| Crystal | System | Method | Remark | Result |
|---|---|---|---|---|
| the reaction MoCp(CO)2(NO)* → MoCp(CO)(NO)* + CO* on Mo(110) | - | r2SCAN+rVV10//rev-vdW-DF2 | the same calculation in rev-vdW-DF2 missed its lab check; it probably has a faster way to split | activation barrier from the adsorbed reactant 0.54 eV; energy of the transition state relative to the gas-phase reactant -6.23 eV |
| the reaction cyclo[C(C)CCHCHCHCH]* → cyclo[C(C)CCCHCHCH]* + H* on Ru(10-15) | - | rev-vdW-DF2 | this method missed its lab check | activation barrier from the adsorbed reactant 1.16 eV |
| reaction Ir(acac)* → Ir(CH3C(O)CC(CH3)O)* + H* on Ir(111) | acac: acetylacetonate | optB88-vdW//rev-vdW-DF2 | the same calculation in rev-vdW-DF2 missed its lab check | activation barrier from the adsorbed reactant 0.95 eV |
| RhO2* dissociation to RhO* + O* at the (211) surface of rhodium | - | RPBE//rev-vdW-DF2 | - | activation barrier from the adsorbed reactant 0.27 eV |